Task: estimate the transition-state theory on r2SCAN+rVV10 result for tetrakis(tert-butoxo)hafnium adsorbed on a full inhibitor layer of acetic acid (bound by AcOH + OH* → C2H3O2* + H2O; 6.7 per nm²) on amorphous HfO2 with 6.7 OH/nm² (in-plane cell area 1.19 nm²) (remark: not checked against measurements; crowded by its periodic images; one patch of a glass that a learned potential made; with estimated vibrations).
Answer: Arrhenius activation energy of molecular desorption (250 °C) 1.28 eV, log10 of the prefactor of molecular desorption in s⁻¹ (250 °C) 25.2, log10 of the rate constant of molecular desorption in s⁻¹ (150 °C) 9.9 and log10 of the rate constant of molecular desorption in s⁻¹ (250 °C) 12.8

Q: What does LDA give for dysprosium-doped HfO2 in the polar Pca2_1 phase, Dy on 12.5% of cation sites with compensating V_O on 3.12% of O sites (stress-free cell, one SQS of composition Hf28Dy4O62, uniform +P to -P reversal, polar ↔ spacer layers) (remark: not checked against measurements)?
A: The switching barrier is 47.4 meV per formula unit, the energy of the reversed state relative to the start, with the dopants left in place is 44.8 meV per formula unit and the spontaneous polarization (half the charge switched along c) is 43.5 μC/cm².

Q: What does r²SCAN give for V_{W} migration in W2N (ditungsten nitride) in I4_1/amd, tetragonal (native-atom diffusion, not impurity diffusion) (remark: not checked against measurements; may be off by 1 eV or more, as the host rearranges round the W vacancy; the host's order may not be its lowest; the ideal crystal is unstable in this method; two searches gave different forms of the vacancy; activation energies built on it missed their lab check)?
A: The migration barrier (in all three dimensions) is 5.46 eV.

Task: estimate the RPBE on r2SCAN geometries result for indium on the niobium sublattice at the γus configuration for (110) slip by 1/2[1-11] in Nb (niobium) in Im-3m, cubic (remark: not checked against measurements).
Answer: segregation energy (on the site nearest the fault plane, negative if bound) 0.050 eV

Task: estimate the ωB97M-V//ωB97X-D3(BJ) result for the encounter complex of RhCl(CO)2 and Si2H6 en route to the oxidative-addition product Rh(SiH3)2Cl(CO)2 in the gas phase (calculated as a singlet) (remark: not checked against measurements).
Answer: enthalpy at 298 K relative to the separated reactants -91.9 kJ/mol

Task: estimate the r2SCAN+rVV10 result for wurtzite Al0.67Sc0.33N with Lu on 16.7% of the cation sites (stress-free, one quasi-random Al24Sc16Lu8N48 cell, lowest unconstrained path found for polarization reversal in 48 formula units).
Answer: volume per cation site (at the transition state) 24.41 Å³, c/a ratio (at the transition state) 1.371 and calculated band gap (at the transition state) 2.01 eV

Q: What does ωB97M-V//ωB97X-D3(BJ) give for the gas-phase dissociation GaH(OEt)⁻ → Ga(OEt) + H⁻ (remark: not checked against measurements)?
A: The dissociation energy at 0 K is 1.82 eV.

Q: What does ωB97M-V with measured sublimation enthalpies give for the reaction Ru(C6H6)(chd)(g) + 24 O3(g) → Ru(s) + 12 CO2(g) + 7 H2(g) + 24 O2(g) (chd: 1,3-cyclohexadiene) (remark: this method missed its lab check)?
A: The reaction enthalpy at 298 K is -96.20 eV.